Calculated properties

PBEsol ΔSCF on HSE06 geometries predicts that a Si atom (bonded to 3 N at 1.76 to 1.78 Å; 1.8 Å from the defect's centre; 6.5 Å into the amorphous Si3N4 from the interface) at an N vacancy (charge -3; 6.2 Å into the amorphous Si3N4 from the interface) in a stack of SiO2 on the Si3N4 substrate (remark: atoms' shifts narrowly missed their lab check; one small model of the interface; not converged with the cell's size; the frozen core made Si's shifts 12% too large in test molecules) has a change in the same atom's Si 2p binding energy on introducing the defect of -2.83 eV, an initial-state part of the defect-induced Si 2p BE shift (same atom, with vs. without the defect) of -2.29 eV and a contribution of final-state screening to the silicon 2p XPS shift compared with the same atom without the defect of -0.54 eV.
r²SCAN gives vacancy-assisted zirconium migration in trigonal Ni2Al3 (P-3m1, trigonal) (Ni sublattice, paired with V_Ni, rich limits at the elemental references or the onset of spontaneous vacancy formation, other compounds not considered) (remark: this method missed its lab check; an upper bound; diffusion in real samples may be far faster) an activation energy of diffusion with equilibrium vacancies, Ni-rich of 4.18 eV and an activation energy of diffusion with equilibrium vacancies, Al-rich of 2.58 eV.
RPBE//rev-vdW-DF2 predicts that SiH3Cl* → SiH3* + Cl* on Co/Si-terminated CoSi(100) with 1.9 EtCp/nm² preadsorbed (1.56 nm² of surface per periodic cell) (remark: not checked against measurements; it may split as it lands) has an energy change of the surface reaction, each species adsorbed on its own of -0.17 eV.
RPBE on rescaled r2SCAN geometries gives Br_i migration in cubic platinum (Pt) (Fm-3m, cubic) (remark: not checked against measurements; run without spin, though r2SCAN would give the crystal moments; the small cell strains the interstitial, raising its energy; the small cell strains the saddle, raising its energy) a classical energy barrier to three-dimensional migration (no ZPE) of 0.44 eV and a 3D diffusion barrier with r2SCAN zero-point correction of 0.42 eV.
RPBE//rev-vdW-DF2 predicts that the reaction Ti(N(CH3)2)3(Cp)* → Ti(CH3NCH2)(N(CH3)2)2(Cp)* + H* on Si-terminated C54-TiSi2(111) precovered with 3.3 N(CH3)2 per nm² (1.82 nm² of surface per periodic cell) (remark: the surface itself rearranges; the reactant is unbound in this method, so this means little) has a barrier height from the adsorbed reactant to the transition state of 1.71 eV.
r2SCAN ΔSCF on r2SCAN+rVV10 geometries gives a C atom (bonded to 2 O and C) of intact adsorbed acetic acid on amorphous Ta2O5 with 4.7 OH per nm² (coverage 0.79 per nm²) (remark: its lab check passed, but had no case like this; one small patch, and a learned potential made the glass; the surface is metastable, as it has a lower form; at best metastable, as a reacted form is lower; less sure, as electrons probably drifted into a level that the hole pulls down) an E_B(C 1s) (adsorbate-free surface E_vac = 0, calibrated to one experimental line) of 294.18 eV.
r²SCAN gives the oxygen-hydrogen pair (O_i–H_i) in hexagonal lanthanum oxide (charge +1, at a 6-fold site of O, C1 symmetry, local vibrational mode: the 2nd highest of 4, a bend or wag of H across its bond to O) a deuterium isotopic shift Δν in the harmonic approximation (D substituted for the defect H) of -326.2 cm-1 and a harmonic frequency ratio r = ω(H)/ω(D) for deuterium substitution of the defect's hydrogen of 1.406.
HSE predicts that In on Si's site next to interstitial Ni in diamond cubic Si (Fd-3m) (net spin 1 μB at charge 0 and 0 μB at charge -1, in a metastable form at charge 0) has a generalized coordinate change ΔQ, charge states 0/-1 of 0.99 amu^½ Å and a maximum ionic displacement between the 0 and -1 charge states of 0.07 Å.
HSE06 on r2SCAN geometries gives an O atom (bonded to 1 In, 1 Ga and 2 Zn; to 1 Ga and 2 Zn without the defect; 2.47 Å from the defect) at an O vacancy holding two H (charge 0; as two H on metals; the missing O was bonded to 2 In, 1 Ga and 1 Zn; nearest metals Zn at 1.7 Å, Ga at 2.0 Å, In at 2.8 Å, In at 2.8 Å and In at 3.2 Å) in amorphous In-Ga-Zn oxide (In:Ga:Zn = 3:2:1) (remark: such values missed their lab check; a learned potential made the glass; includes a lasting rearrangement of the glass) a C_Q (e²qQ/h) of ¹⁷O of -2.66 MHz.
r2SCAN + one-dimensional multiphonon theory with HSE06 coupling predicts that interstitial hydrogen adjacent to a vanadium-for-silicon substitution in 4H-silicon carbide (quasi-cubic Si site, spin moment 1 μB in charge state +1 and 2 μB in charge state 0) (remark: such values missed their lab check badly, and real capture can be far faster) has a direct MPE hole capture cross section at 300 K (initial charge 0) of 4.1e-19 cm².
rev-vdW-DF2 predicts that the reaction Ru(Me-amd)2(CO)2* → Ru(CH3NC(CH3)NCH2)(Me-amd)(CO)2* + H* on Ru(0001) precovered with 1.9 Me-amd per nm² (1.59 nm² cell, Me-amd: N,N'-dimethylacetamidinate) (remark: this method missed its lab check on clean surfaces' barriers; the clean surface was searched harder than the layer) has a ΔE_TS relative to the clean surface (gas-phase reference for both) of 1.29 eV.
PBEsol on r2SCAN geometries gives one impact of a neutral 25 eV Ar atom on freestanding graphene (0 K slab, normal-incidence trajectory whose line lies 0.76 Å and 0.86 Å from two C atoms at the top, taken at the projectile's force maximum) (remark: not checked against measurements; one trajectory, not a mean) a P.E. w.r.t. the resting slab and a non-interacting projectile of 12.55 eV.
r²SCAN predicts that the oxygen-hydrogen pair (O_i–H_i) in monoclinic hafnium oxide (spin magnetic moments of 1 and 0 μB in charge states +2 and +1, respectively, metastable in charge state +1) (remark: the pair isn't bound at some charges; one vibration describes it poorly; one charge is only metastable; such values missed their lab check) has an energy of the effective phonon mode at charge +2, 1D configuration coordinate for the +2/+1 transition of 24 meV, a Huang–Rhys factor S for relaxation in charge state +1 from the geometry of charge state +2 of 44, an energy of the effective phonon mode at charge +1, 1D configuration coordinate for the +2/+1 transition of 30 meV and a FWHM at 0 K of the luminescence from electron capture by a centre of charge +2 of 0.38 eV.
LAK on r2SCAN geometries predicts that an O atom (bonded to 1 In, 1 Ga and 2 Zn; 3.50 Å from the defect) at an O vacancy with one H 4.0 Å away (charge -1; as H on metal; the missing O was bonded to 1 In, 1 Ga and 1 Zn; the metals nearest to the vacant site are Ga at 1.4 Å, In at 1.7 Å, Zn at 2.2 Å, Zn at 3.3 Å and In at 3.5 Å) in InGaZnO4 with an amorphous structure (remark: such values missed their lab check; a learned potential made the glass; metals trap two of the electrons, and in HSE06 such forms are almost never as stable as charge +1) has a C_Q (e²qQ/h) of ¹⁷O of 2.32 MHz.
r²SCAN predicts that a lithium-for-aluminum substitution (LiAl) in α-alumina (R-3c, rhombohedral) (μ_tot(q = -1) = 1 μB, μ_tot(q = -2) = 0 μB) (remark: less sure for a partly filled level; this method missed its lab check) has a transition level ε(2-/-) measured from the VBM of 0.85 eV and a transition level ε(2-/-) measured down from the CBM of 6.30 eV.
PBE0-D3(BJ)//ωB97X-D3(BJ) predicts that the gas-phase MoO2(CH3)Br···Al(CH3)3 adduct formed prior to ligand exchange to MoO2(CH3)2 and Al(CH3)2Br (total electron spin 0) (remark: not checked against measurements) has a ΔH_298 with respect to the isolated reactants of -83.6 kJ/mol.
HSE06 on r2SCAN geometries gives an H on metal at an O vacancy holding one H (charge -1; with two electrons trapped on metals) in amorphous In-Ga-Zn oxide (In:Ga:Zn = 2:3:1) (remark: such values missed their lab check, which had only other elements; a learned potential made the glass; some sites may ionize in a larger cell; some sites aren't minima in HSE06; some sites include a lasting rearrangement of the glass; most sites are probably less stable than at charge +1) a ²H NQCC magnitude abs(C_Q), averaged over the 11 sites where it is bonded to 1 In and 1 Ga of 0.069 MHz and a ²H NQCC magnitude abs(C_Q), averaged over the 3 sites where it is bonded to 1 In and 1 Zn of 0.045 MHz.
ωB97M-V/SMD//B3LYP-D4 gives the intermediate of the aqueous Ge(OH)3-OGe(OH)3 + OH⁻ reaction (Ge–O cleavage, GeO2 cluster model) (6 further explicit waters, etchant at 1 mol/L, associative path; at this point: adduct) a Wiberg bond order between the central Ge and the leaving O of 0.62, a q_IAO(central Ge) of 1.70 e and an IAO atomic charge on the departing O atom of -0.94 e.
detailed balance with unit sticking on rev-vdW-DF2 predicts that CF4* on Ir(100) (remark: this method missed its lab check on binding energies) has a base-10 logarithm of the desorption rate constant in s⁻¹ at 200 °C of 13.4, a base-10 logarithm of the desorption rate constant in s⁻¹ at 300 °C of 13.5 and a base-10 logarithm of the desorption rate constant in s⁻¹ at 400 °C of 13.5.
HSE06 on r2SCAN geometries predicts that a primary P recoil in cubic indium phosphide (InP) (F-43m, cubic) (one simulation of a primary knock-on atom with 4 bonds to indium, 0 K cell of 144 atoms, launched with 17.2 eV roughly 3° off [-1-1-1] and 3° from head-on toward a bonded neighbor, launch line passing 0.1 Å from the indium atom 2.5 Å ahead) (remark: not checked against measurements; may be off, as a trajectory didn't conserve energy well) has an excess potential energy ΔE_pot over the pristine lattice at the trajectory's highest-energy snapshot of 15.13 eV.
HSE06 ΔSCF gives an N atom (bonded to 3 Si at 1.74 to 1.82 Å; 3.4 Å from the defect's centre; 0.7 Å into the amorphous Si3N4 from the interface) at an N vacancy (charge -1; 1.2 Å into the amorphous Si3N4 from the interface) in a stack of Si3N4 on (111)-oriented Si (remark: atoms' shifts narrowly missed their lab check; one small model of the interface) a change in the same atom's N 1s binding energy on introducing the defect of -0.86 eV.
r2SCAN molecular dynamics gives the recoil ejection of MoS from the surface of S-modified Mo(110) (1.2 S nm⁻² added to the bare surface) (MoS kicked as a unit along the outward surface normal, shared ligands included, bound by 10 Mo-Mo and 3 S-Mo bonds, Mo 1.66 Å below the topmost atom, 0.84 nm² supercell, T = 0 K, one 10.77 eV recoil trajectory) a ΔE_pot(t = 14.31 fs) of 1.76 eV, a ΔE_pot(t = 28.76 fs) of 3.67 eV, a ΔE_pot(t = 47.12 fs) of 5.10 eV, a ΔE_pot(t = 69.28 fs) of 6.64 eV, a ΔE_pot(t = 101.69 fs) of 8.18 eV and a ΔE_pot(t = 169.54 fs) of 7.83 eV.
RPBE ΔSCF on r2SCAN+rVV10 geometries gives a C atom (in C2H6N; bonded to 3 H and N; one of 2 alike) of the adsorbed product of the step SiH(NMe2)3 → SiH(NMe2)2* + NMe2* on bare TiN(100) surface (surface concentration Γ = 0.86 nm⁻²) (remark: its lab check passed, but had no case like this; the program warned about the relaxation's electronic state; the product may have lower forms; the hole is probably overscreened in this small cell) a C 1s BE (vs. E_F, one-point calibration to experiment) of 285.97 eV.
rev-vdW-DF2 gives the surface reaction CH3CH2I* → CH3CHI* + H* on the (111) face of rhodium at an initial methylcyclopentadienyl (MeCp) coverage of 1.9 nm⁻² (1.57 nm² of surface per periodic cell) (remark: this method missed its lab check on clean surfaces' barriers; any barrier to entering the layer is left out; only an estimate, as no saddle converged; further bonds break past the saddle; the top lies below the separated reactants or products) a transition-state energy referenced to the vapor-phase reactant of -0.77 eV.